First-principles data

tetragonal BaSnP$_2$ (barium tin phosphide) (space group I$\bar{4}$2d, No. 122) / hybrid DFT (HSE06) / computed smallest direct band-gap energy E$_g$,dir: 1.67 eV / computed band gap with SOC: 1.42 eV / computed minimum direct band gap with spin-orbit coupling: 1.67 eV
orthorhombic intermetallic CaMg$_6$Al (space group Amm2, No. 38) / DFT (r2SCAN) / spectral extent of optical hyperbolicity: 0.00 eV / average interband contribution to Im(ε) in the 800–2500 nm range: 75
trigonal AgPtPuO$_6$ (silver platinum plutonium oxide) (space group P$\bar{3}$1c, No. 163) / DFT (r2SCAN) / CBM effective mass: 8.70 m_0
tetragonal Y$_2$Pt$_4$Al$_3$Si (yttrium platinum aluminum silicide) (space group P$\bar{4}$m2, No. 115) / DFT (r2SCAN) / elastic stiffness C11: 210 GPa / elastic stiffness C12: 103 GPa / elastic stiffness C13: 127 GPa / elastic stiffness C33: 206 GPa / elastic stiffness C44: 64.4 GPa / elastic stiffness C66: 46.5 GPa